monoclinic hafnium dioxide in P21/c, no. 14, S_O–V_O pair, on the O site with 3 Hf neighbours at a mean 2.08 Å and the O site with 3 Hf neighbours at a mean 2.08 Å, net spin 1 μB at charge +3 and 0 μB at charge +2, in a metastable form at charge +3
functional: HISS
remark: it has rearranged away from the named sites; one charge is never the lowest (negative U); such values missed their lab check
PL FWHM (0 K, electron capture, initial charge +3): 0.55 eV